Computed values

hybrid DFT (HSE06) predicts that the AsPd2Te (010) surface (P21/c) (6.4 Å thick film) (remark: doubtful: it includes the strain energy of another functional's geometry) has a γ_surf of 0.62 J/m².